First-principles data

According to PBE0-D3(BJ)//ωB97X-D3(BJ), the gas-phase ion-pair formation e⁻ + BH2(CO) → BH2⁻ + CO⁺ + e⁻ (remark: not checked against measurements; a ground state's spin is unsure) has a thermochemical threshold energy at 0 K of 16.14 eV. At the CCSD(T)//ωB97X-D3(BJ) level, gas-phase NH2⁺ formation via e⁻ + MoO(NH2) → MoO + NH2⁺ + 2e⁻ (remark: not checked against measurements; some of this molecule's thresholds have a large triples correction) shows a thermochemical threshold energy at 0 K of 15.18 eV.